DFT results

At the r2SCAN+rVV10//rev-vdW-DF2 level, Hf(cyclo[CCHCHCHCH])(CH3)2Cp adsorbed on Si-terminated HfSi(210) (axes b < c < a) (remark: the same calculation in rev-vdW-DF2 missed its lab check; an adsorbate's ring lies on the surface, and has nearly left its metal) shows a formation energy w.r.t. Hf(s) + CH$_4$(g) + H$_2$(g) of 10.60 eV. At the rev-vdW-DF2 level, SiH$_3$SiH$_2$_ad on the Si termination of tetragonal MoSi$_2$(112) already bearing Br adatoms at an areal density of 6.5 nm⁻² (periodic surface cell of 1.24 square nanometres) (remark: this method missed its lab check on clean surfaces; the surface itself rearranges; the layer rearranges into a higher form than its reference, and a lower one may exist; the layer has a lower arrangement that the search missed) shows a formation energy with SiH$_4$(g) and H$_2$(g) as reference states of -0.12 eV and an adsorption energy penalty vs. the clean surface (positive = weaker binding) of 0.80 eV. According to HISS, near-interface oxygen vacancy in a-La$_2$O$_3$/a-HfO$_2$ (5.7 Å from interface 1 on the amorphous La$_2$O$_3$ side, bonded to 4 La atoms, E$_F$ at the valence-band top of amorphous La$_2$O$_3$, relative to molecular O$_2$) (remark: one site in one model; a nearby site is lower; a lower state of another sort isn't counted; not converged with the cell's size; not checked against measurements) has a defect formation energy E$_f$ for q = +1 of 1.92 eV. At the DFT-HSE06 level, interstitial H near the pseudomorphic In$_{0.5}$Ga$_{0.5}$As/InP(001) interface (3.1 Å into the In0.5Ga0.5As from interface 1, bonded to 1 As at charge +1, bonded to 1 Ga at charge -1, Fermi level at the VBM of In0.5Ga0.5As, against H2 molecules) (remark: one site in one model; not checked against measurements) shows a defect formation energy E$_f$ for q = +1 of 0.61 eV and a defect formation energy E$_f$ for q = 0 of 1.71 eV. At the HISS level, O_i close to the Si(001)–HfSiO$_4$ boundary (0.8 Å into the Si from interface 2, the lower (001) face of Si against HfSiO4, bonded to 2 Si at charge 0, bonded to 1 Hf + 1 Si at charge -2, Fermi level at the VBM of Si, against O2 molecules) (remark: one site in one model; not checked against measurements) shows a defect formation energy E$_f$ for q = 0 of -3.83 eV. At the DFT-r2SCAN level, interstitial O near the interface of Hf$_{0.5}$Zr$_{0.5}$O$_2$/SiO$_2$ on Si(001) (0.1 Å into the Si from interface 4, the lower (001) face of Si against SiO2, bonded to 2 Si at charge 0, bonded to 2 Si at charge -2, Fermi level at the VBM of Si, against O2 molecules) (remark: one site in one model; the defect moves or rebonds away from this site; not checked against measurements) shows a defect formation energy E$_f$ for q = 0 of -4.38 eV. According to DFT-r2SCAN, N on O's site near the interface of amorphous Al2O3 on amorphous InGa3Zn2O8 (1.1 Å into the amorphous InGa3Zn2O8 from interface 1, at a site bonded to 2 Ga + 1 In, Fermi level at the VBM of amorphous InGa3Zn2O8, against N2 molecules and O2 molecules) (remark: one site in one model; includes a wider rearrangement of the stack; not converged with the cell's size; an unsure charge correction; its depth differs with its charge; not checked against measurements) has a defect formation energy E$_f$ for q = +4 of -0.20 eV. According to rev-vdW-DF2, cyclo[CH(O)CHCHCHCHCH] adsorbed on Rh(100) (remark: this method missed its lab check) has a reaction energy to form it from the gases H$_2$O, CH$_4$ and H$_2$ of 4.86 eV.